## elementary step SiH(CH₃)₃* → Si(CH₃)₃* + H* on O-covered Ru(0001) with 9.8 preadsorbed O atoms per nm², slab cell with a surface area of 1.02 nm²
harmonic transition-state theory on optB88-vdW//rev-vdW-DF2 results
remark: the same calculation in rev-vdW-DF2 missed its lab check on clean surfaces' barriers; any barrier to entering the layer is left out; may be too fast, as any rise to the separated fragments isn't counted
log10 of the reaction probability per collision from the gas (300 °C, if the layer doesn't block it): 0.0

## reaction Rh(C2H4)2(acac)* → Rh(C2H4)(acac)* + C2H4* on Rh(211) precovered with 11.2 H per nm², 1.78 nm² cell, acac: acetylacetonate
harmonic transition-state theory on RPBE//rev-vdW-DF2 results
remark: DFT didn't follow the whole path; may be too fast, as any rise to the separated fragments isn't counted
log10 of the reaction probability per collision from the gas (300 °C, if the layer doesn't block it): -14.8

## dissociation step *Ir(CH₂CHCH₂)(CO)₃ → *Ir(CH₂CHCH₂)(CO)₂ + *CO on O/Ir(111) with 7.4 O atoms per nm² already on the surface, slab cell with a surface area of 1.61 nm²
harmonic transition-state theory on RPBE//rev-vdW-DF2 results
remark: may be too fast, as any rise to the separated fragments isn't counted
log10 of the reaction probability per collision from the gas (300 °C, if the layer doesn't block it): -6.9

## the reaction Cu(dmap)2* → Cu(CH3N(CH3)CH2C(CH3)O)(dmap)* + H* on Al/Cu-terminated θ-CuAl2(101), dmap: 1-dimethylamino-2-propoxide
harmonic transition-state theory on optB88-vdW//rev-vdW-DF2 results
remark: the same calculation in rev-vdW-DF2 missed its lab check on barriers; the barrier may be far too high, as the path may not begin at the reactant's lowest pose; it probably has a faster way to split
log10 of the reaction probability per collision from the gas (300 °C): 0.0

## the reaction TiCpCl3* → Ti(cyclo[CCHCHCHCH])Cl3* + H* on Al-terminated γ-TiAl(110) precovered with 7.3 CH3 per nm², 1.37 nm² cell
harmonic transition-state theory on r2SCAN+rVV10//rev-vdW-DF2 results
remark: the same calculation in rev-vdW-DF2 missed its lab check on clean surfaces' barriers; the barrier may be too high, as the path starts above the reactants' lowest state; the surface itself rearranges; counts from the reactant's rearranged layer; the top may be too high, as its layer is in a higher form than the reactant's; a lower path, on which other bonds change too, may exist; the slab's lower magnetic state isn't used; may be too fast, as any rise to the separated fragments isn't counted
log10 of the reaction probability per collision from the gas (300 °C, if the layer doesn't block it): -18.5

## reaction Ni(iPr-amd)2* → Ni(CH3CH(CH3)NC(CH2)NCH(CH3)CH3)(iPr-amd)* + H* on Ni/Si-terminated NiSi(111) precovered with 3.9 CH3 per nm², 1.54 nm² cell, iPr-amd: N,N'-diisopropylacetamidinate
harmonic transition-state theory on r2SCAN+rVV10//rev-vdW-DF2 results
remark: the same calculation in rev-vdW-DF2 missed its lab check on clean surfaces' barriers; the surface itself rearranges; the layer rearranges into a higher form than its reference, and a lower one may exist; may be too fast, as any rise to the separated fragments isn't counted
log10 of the reaction probability per collision from the gas (300 °C, if the layer doesn't block it): -11.6

## the reaction CH3CH2I* → C2H5* + I* on Mo(110) precovered with 4.5 N(CH3)2 per nm², 1.12 nm² cell
harmonic transition-state theory on optB88-vdW//rev-vdW-DF2 results
remark: the same calculation in rev-vdW-DF2 missed its lab check on clean surfaces' barriers; the layer rearranges into a higher form than its reference, and a lower one may exist; the barrier may be too low, as DFT didn't follow the whole path; any barrier to entering the layer is left out
log10 of the reaction probability per collision from the gas (300 °C, if the layer doesn't block it): 0.0

## reaction Ni(tmeda)Cl2* → Ni(tmeda)Cl* + Cl* on Al/Ni-terminated NiAl(110) precovered with 7.3 CH3 per nm², 1.64 nm² cell, tmeda: tetramethylethylenediamine
harmonic transition-state theory on optB88-vdW//rev-vdW-DF2 results
remark: the same calculation in rev-vdW-DF2 missed its lab check on clean surfaces' barriers; any barrier to entering the layer is left out; only an estimate, as no saddle converged; may be too fast, as any rise to the separated fragments isn't counted
log10 of the reaction probability per collision from the gas (300 °C, if the layer doesn't block it): -0.1

## AlI₃* → AlI₂* + I* on an Al₃Sc(111) slab (Al/Sc-terminated) with a preadsorbed Cp coverage of 3.0 nm⁻², slab cell with a surface area of 2.03 nm²
harmonic transition-state theory on optB88-vdW//rev-vdW-DF2 results
remark: the same calculation in rev-vdW-DF2 missed its lab check on clean surfaces' barriers; may include a further rebuilding of the surface; any barrier to entering the layer is left out; may be too fast, as any rise to the separated fragments isn't counted
log10 of the reaction probability per collision from the gas (300 °C, if the layer doesn't block it): 0.0

## the reaction WCl6* → WCl5* + Cl* on Si-terminated tetragonal WSi2(112) precovered with 7.2 H per nm², 1.24 nm² cell
harmonic transition-state theory on rev-vdW-DF2 results
remark: this method missed its lab check on clean surfaces' barriers; the layer rearranges into a higher form than its reference, and a lower one may exist; any barrier to entering the layer is left out; no saddle, and the path may rise further; may be too fast, as any rise to the separated fragments isn't counted
log10 of the reaction probability per collision from the gas (300 °C, if the layer doesn't block it): 0.0

## reaction Ti(CH3)2Cp2* → Ti(cyclo[CCHCHCHCH])(CH3)2(Cp)* + H* on Si-terminated C54-TiSi2(111) precovered with 13.2 H per nm², slab cell with a surface area of 1.82 nm²
harmonic transition-state theory on r2SCAN+rVV10//rev-vdW-DF2 results
remark: the same calculation in rev-vdW-DF2 missed its lab check on clean surfaces' barriers; the layer has a lower arrangement that the search missed; the surface itself rearranges; counts from the reactant's rearranged layer; the top may be too high, as its layer is in a higher form than the reactant's; the search may have missed a lower arrangement of the layer; may include a further rebuilding of the surface; may be too fast, as any rise to the separated fragments isn't counted
log10 of the reaction probability per collision from the gas (300 °C, if the layer doesn't block it): -13.8

## the reaction AlH(CH3)2* → AlH(CH3)* + CH3* on Al/Co-terminated CoAl(110) precovered with 6.6 CH3 per nm², 0.91 nm² cell
harmonic transition-state theory on r2SCAN+rVV10//rev-vdW-DF2 results
remark: the same calculation in rev-vdW-DF2 missed its lab check on clean surfaces' barriers; the saddle has no imaginary mode on a rigid slab; the energy of spin polarization is rev-vdW-DF2's; the layer rearranges into a higher form than its reference, and a lower one may exist; the slab's lower magnetic state isn't used
log10 of the reaction probability per collision from the gas (300 °C, if the layer doesn't block it): 0.0

## the reaction SiH3CH3* → SiH2CH3* + H* on Si-terminated TaSi2(10-12) precovered with 17.7 Ta per nm², 1.53 nm² cell
harmonic transition-state theory on RPBE//rev-vdW-DF2 results
remark: the layer has a lower arrangement that the search missed; further bonds break past the saddle
log10 of the reaction probability per collision from the gas (300 °C): 0.0